crystal, space group, system, functional, E_surf [J m-2]
KAgNi2F6, P4/mmm, (001) surface, r2SCAN+U, 0.59
Mg2Si5N8, Cc, (310) slab, r2SCAN+rVV10, 2.49
ordered YTe0.5S0.5, R3m, (02-21) slab, DFT-r2SCAN, 0.91
Sc2Co2O3Se2, Immm, (013) slab, DFT-r2SCAN, 0.66
Ga2Ti, I41/amd, (116) slab, DFT-r2SCAN, 1.26
C15 CaPt2, Fd-3m, (100) surface, DFT-r2SCAN, 1.38
Al2InSb3, Cc, (13-3) slab, r2SCAN+rVV10, 0.69
Pa3Ge, Pm-3m, (211) slab, DFT-r2SCAN, 1.68